Task: estimate the r2SCAN+rVV10 result for the reaction Zr-O + H2O → Zr-OH + H-O of one molecule with one Zr-O bond in glassy ZrO<sub>2</sub> (for one 2.02 Å Zr–O linkage taken as typical, its attacked Zr having 7 bonds to O and its outgoing O bridging 3 Zr at 107° and 145° to the linkage, computed at the transition state) (remark: a learned potential made the glass; other bonds change too; the attacked bond doesn't fully break).
Answer: Bader effective charge of the Zr being attacked 2.66 e, Bader effective charge of the departing O atom -1.29 e, Bader effective charge of the O atom originating from the molecule -1.32 e and net Bader charge on the transferring H 0.60 e